Crystal  Symmetry  Method  Result
BaTh2S5  #14  r2SCAN+rVV10  band centre from the valence band top (filled shells, S 3p) -1.99 eV
C14H12O8Zn2  I41/a  r2SCAN+rVV10  electron density of states mass 4.5 m_e; effective density of conduction states at 300 K 2.4e+20 per cm³; distance to the next conduction band 0.00 eV; hole mass 4.2 m_e; hole density of states mass 7.4 m_e; effective density of valence states at 300 K 5e+20 per cm³